formula; symmetry; theory; result
Sr2Ca6IrAg; Fm-3m, #225; r²SCAN; "mean net atomic charge of Sr from Bader analysis 0.64 e; mean net atomic charge of Ca from Bader analysis 1.01 e; mean net atomic charge of Ir from Bader analysis -4.45 e; mean net atomic charge of Ag from Bader analysis -2.89 e"
C2H3N3O4SZn; P-1, #2; r2SCAN+rVV10; "elastic constant C44 14.4 GPa; elastic constant C55 19.5 GPa; elastic constant C66 24.0 GPa; elastic constant C14 4.4 GPa; elastic constant C15 3.6 GPa; elastic constant C16 12.1 GPa"
Cu6AuGe2; P-62m; r²SCAN; "intensity reflection coefficient at 450 nm 62 %; intensity reflection coefficient at 550 nm 63 %; intensity reflection coefficient at 633 nm 68 %; intensity reflection coefficient at 650 nm 70 %"
BaYFe4O7; C2, #5; r2SCAN+U; "number of electrons in occupied 5p states per Ba atom 5.9; barycentre of the filled part of the Ba 5p band referenced to the valence band edge Ev -12.85 eV; number of electrons in occupied 4d states per Y atom 1.2; barycentre of the filled part of the Y 4d band referenced to the valence band edge Ev -4.42 eV; number of electrons in occupied 3d states per Fe atom 6.1; barycentre of the filled part of the Fe 3d band referenced to the valence band edge Ev -4.64 eV"
Ca3Pt2Si4; C2/m, #12; r²SCAN; worst-axis resistivity scaling figure of merit ρ0 × λ 116 ×10⁻¹⁶ Ω m²
Sr4O(SeO3)Se2; Pm; r²SCAN; "density-of-states mass of conduction electrons 0.60 m_0; effective density of states for electrons at room temperature 1.2e+19 cm⁻³; CB1–CB2 separation 0.56 eV; hole effective mass 1.0 m_0; m*_DOS,h 3.0 m_0; effective density of states in the valence band at room temperature 1.3e+20 cm⁻³"
MgNiAl3; Pnma, #62; r²SCAN; "absolute value of the nuclear quadrupole coupling constant of nickel 5.64 MHz; highest Ni NQR frequency 2.84 MHz"
CeCo3B2; P6/mmm, #191; r²SCAN; "worst-axis resistivity scaling figure of merit ρ0 × λ 33.7 ×10⁻¹⁶ Ω m²; transport spin polarisation 42 %"
ordered K0.5Na0.5BiTi2O6; Amm2, #38; r²SCAN; Eg (r2SCAN, no SOC) 2.92 eV
BiHfIrO6; P-31c, #163; r²SCAN; ⟨μ_spin(Ir)⟩ including induced moments 1.98 Bohr magnetons
FeSn(BO3)2; P-1; r2SCAN+U; K0 162 GPa
ordered MgSn0.5Ge0.5N2; Pmn21, #31; GW (G0W0@r2SCAN); "calculated direct band gap 3.09 eV; quasiparticle renormalization factor Z at the VBM 0.77; quasi-particle pole strength at the conduction band bottom 0.81; calculated energy gap including spin-orbit interaction 3.09 eV; calculated smallest direct gap including spin–orbit coupling (SOC) 3.09 eV"